Simulation summary

Formula	Space group	System	Functional	Remark	ΔE$_{sub}$ [eV]
cinnabar cadmium telluride	-	Se$_{Te}$, 1 of 12 replaced	PET-OMAD-S (machine-learned potential)	-	-0.3
Zr$_4$N	Pm$\bar{3}$m, cubic	C$_{N}$, 1 of 8 replaced	r2SCAN	-	2.3
SnIr	P$\bar{3}$m1, trigonal	Pb$_{Ir}$, 1 of 18 replaced	PBEsol	doubtful	1.7
In3Se4	R-3m	S substituting for Se (3-fold site), 1 in 16	PET-MAD-S 1.6 (machine-learned potential)	doubtful: it includes the strain energy of another functional's geometry	-0.1
6R-tantalum disulfide	-	Te$_{Ta}$ (site 2 of 2), 1 of 8 replaced	TM	doubtful: it includes the strain energy of another functional's geometry	4.8
bixbyite yttrium oxide	-	Nb$_{Y}$ (site 1 of 2), 1 of 16 replaced	MACE-MPA-0 (machine-learned potential)	-	3.3
Al$_2$Mg$_2$Se$_5$	P$\bar{3}$m1, trigonal	Sn$_{Al}$, 1 of 8 replaced	r2SCAN	doubtful: it includes the strain energy of another functional's geometry	2.4
ordered NbGa$_{1.5}$Al$_{1.5}$	P$\bar{4}$m2, tetragonal	W$_{Nb}$, 1 of 8 replaced	PBEsol	doubtful	1.4